Q: What does HSE06 give for trigonal In$_5$AlP$_4$As$_2$ [P3m1, #156]?
A: The electron band mass is 0.08 m_0.

Q: What does rVV10 give for monoclinic C$_5$FeS$_5$ [C2/c, #15] (external pressure of 2 GPa) (remark: doubtful: two programs disagree under rVV10)?
A: The electron band mass is 2.39 m_0.

Task: estimate the PBEsol result for an isolated sheet of Sn$_2$SeTe (biaxial strain ε$_∥$ = +1%).
Answer: electron band mass 0.10 m_0

Q: What does SCAN give for MgGeP2 [I-42d] (+1% biaxial strain in the (001) plane)?
A: The electron band mass is 0.36 m_0.